DFT results

r²SCAN run on indium rhodium oxide In2Rh3O8 in C2/m finished: resistivity × MFP, worst axis = 122 ×10⁻¹⁶ Ω m², transport spin polarization = -100 %